Simulation summary

| Compound | Space group | Functional | Phononic thermal conductivity κph parallel to the crystallographic a axis at 300 K from the BTE at the r2SCAN level [W/(m·K)] | Component of the lattice thermal conductivity tensor along b at 300 K (DFT-r2SCAN, BTE) [W/(m·K)] | c-axis phonon thermal conductivity κph at T = 300 K (Boltzmann transport equation, r²SCAN meta-GGA) [W/(m·K)] | Λ at κ_cum/κL = 0.5 (r2SCAN phonon BTE, 300 K) [nm] | Tr(κL)/3 of the isotopically pure material at 300 K (BTE, r2SCAN functional) [W/(m·K)] | Four-phonon contribution to the total scattering rate of heat-carrying phonons at 300 K (BTE, r2SCAN) [%] |
|---|---|---|---|---|---|---|---|---|
| ordered WTe0.5Se0.5S | Cm | r²SCAN+rVV10 | 40.31 | 45.86 | 10.78 | 195.6 | 30.71 | 1.8 |